A Mg-on-Sn substitution in SnCa2O4 [Pbam] (1 in 4) was studied in r²SCAN+rVV10, where its total spin moment m_s of the cell equals 2 μ_B and its maximum site-projected spin moment equals 0.446 μ_B.

A neutral vacancy on the N sublattice (next to 3 Hf and 3 Nb) in ordered Hf1.5Zr0.5NbN3 [P-6m2] (48-atom cell) was studied in r²SCAN+SOC, where its DOS near E_F (about ±0.4 eV) equals 0.334 states/eV per atom.

Within AM05, a Pb-on-In substitution (site 2 of 3) in SnIn3Cu4 [Pmm2] (1 in 12) is found to have a DOS near E_F (about ±0.4 eV) of 0.320 states/eV per atom.

Within MS-PBEl, the (11-20) surface of PtAuAg2 [P-6m2] (5.6 Å film) (remark: doubtful: it includes the strain energy of another functional's geometry) is found to have a surface energy per unit area of 1.25 J m⁻².